Calculated properties

DFT (PBEsol) run on Co-Cu-Sn compound CoCu₅Sn₆ (P3̄m1) finished: mean density of states in a window of roughly ±0.4 eV centred on E_F = 0.459 states/eV per atom
DFT (PBEsol) run on GeSc2S2Te2 (I-4m2) finished: volume = 23.6 Å^3/atom
RPBE run on VWO5 (I4mm) finished: mean density of states in a window of roughly ±0.2 eV centred on E_F = 0.303 states/eV per atom
r2SCAN meta-GGA run on hafnium scandium titanium silicide Hf₃ScTi₄Si₈ (Pm), (001)-plane biaxial strain: +2.4% finished: calculated band-gap energy = 0.00 eV
GFN1-xTB (tight binding) run on rutile TiO2 (P42/mnm), +2.4% biaxial strain in the (001) plane finished: calculated direct gap E_g,dir = 1.548 eV; vs expt.: unstrained TiO2 (rutile, P42/mnm): smallest direct gap = 3.2 eV
DFT (PBEsol) run on IrCo3 (Pm-3m) (remark: doubtful) finished: spin polarization ratio near the Fermi energy = -7.48 %, highest spin magnetic moment among all atomic sites = 1.233 Bohr magnetons
PET-OMat-S (machine-learned potential) run on In₂Ga₈As₅Sb₅ (Cm) finished: volume = 28.0 Å^3/atom
LDA (VWN) run on tantalum niobium silicide TaNbSi (P3m1) finished: mean density of states in a window of roughly ±0.2 eV centred on E_F = 0.503 states/eV per atom, ⟨v_F⟩ = 5.144 10⁵ m/s
HSE06@PBE run on lithium silver chloride LiAgCl₂ (R3̄m) finished: calculated direct gap E_g,dir = 4.595 eV
DFT-LDA run on tungsten niobium sulfide WNb₃S₈ (P6̄m2), (0001)-plane biaxial strain: -1% (remark: doubtful) finished: mean density of states in a window of roughly ±0.4 eV centred on E_F = 0.515 states/eV per atom
r2SCAN meta-GGA run on Au-Zn-Ga compound AuZnGa (F4̄3m) (remark: without LO-TO splitting) finished: ω_max(Γ) = 155 cm-1
DFT (PBE) run on 24R-carborundum, (101̄0)-plane biaxial strain: +2.4% finished: out-of-plane strain normal to (101̄0) = -0.716 %